a free-standing (110) film of 8 cation layers cut from monoclinic (P21/c) ZrO2, with 3 NH3 taken up on each face per 39 Å² cell
functional: r2SCAN+rVV10
remark: not checked against measurements; some molecules are loosely bound and turn easily; sensitive to the arrangement of H
magnitude of the difference between its faces' vacuum levels: 0.00 eV
change in ionisation energy from the bare film (from the bulk band edge, mean of both faces): -0.53 eV

slab model of the antipolar orthorhombic Pbca Hf0.5Zr0.5O2 (100) surface (free-standing, 6 cation layers), indexed on a 10.0 × 5.2 × 5.1 Å cell, Hf and Zr in alternate planes, with 3 H2O taken up on each face per 27 Å² cell
functional: r2SCAN on r2SCAN+rVV10 geometries
remark: not checked against measurements; some molecules are loosely bound and turn easily; sensitive to the arrangement of H
magnitude of the difference between its faces' vacuum levels: 1.38 eV